Zn2SSe [P-4m2] by WC (remark: doubtful: it includes the strain energy of another functional's geometry) => formation energy from the elements -0.75 eV/atom